Simulation summary

crystal; case; method; remark; D(0 K) [eV]
the gas-phase dissociation B(NMe2)⁺ → B⁺ + NMe2; -; ωB97M-V//ωB97X-D3(BJ); not checked against measurements; 5.07
gas-phase dissociation CoMe(CO)3⁺ → Co(CO)3⁺ + CH3; -; ωB97M-V//ωB97X-D3(BJ); "not checked against measurements; far from the other functionals; the double hybrid and the other functionals disagree"; 1.42
H loss from SiHCl₂I⁺ to give SiCl₂I⁺ in the gas phase; -; ωB97M-V//ωB97X-D3(BJ); not checked against measurements; 1.64
dissociation of SeHBr⁻ into SeBr⁻ and H in the gas phase; -; ωB97M-V//ωB97X-D3(BJ); not checked against measurements; 2.37
gas-phase dissociation TaMe4⁺ → TaMe3⁺ + CH3; -; ωB97M-V//ωB97X-D3(BJ); not checked against measurements; 3.57
F loss from GeF₂⁺ to give GeF⁺ in the gas phase; -; ωB97M-V//ωB97X-D3(BJ); not checked against measurements; 1.53
gas-phase dissociation Ru(C2Me2)(CO)4⁻ (in loosely held pieces) → Ru(C2Me2)(CO)3⁻ + CO; C2Me2: 2-butyne; ωB97M-V//ωB97X-D3(BJ); not checked against measurements; 0.43
the gas-phase dissociation SiMe2(OEt)⁻ → SiMe(OEt)⁻ + CH3; -; ωB97M-V//ωB97X-D3(BJ); not checked against measurements; 3.13